Computed values

compound & space group & system & functional & result \\
\hline
monoclinic ZrO2 & P2_1/c, #14 & - & DFT (r2SCAN) & highest phonon wavenumber in a supercell of 144 sites, excluding LO-TO splitting 806 cm⁻¹ \\
α-quartz SiO2 & P3221 & - & DFT (r2SCAN) & highest phonon wavenumber in a supercell of 144 sites, excluding LO-TO splitting 1226 cm⁻¹ \\
Si2N2O & Cmc2_1, #36 & - & DFT (r2SCAN) & highest phonon wavenumber in a supercell of 160 sites, excluding LO-TO splitting 1209 cm⁻¹ \\
beta-Si3N4 & P6_3/m, #176 & - & DFT (r2SCAN) & highest phonon wavenumber in a supercell of 168 sites, excluding LO-TO splitting 1121 cm⁻¹ \\
zincblende SiC & - & 3C polytype & DFT (r2SCAN) & highest phonon wavenumber in a supercell of 216 sites, excluding LO-TO splitting 965 cm⁻¹ \\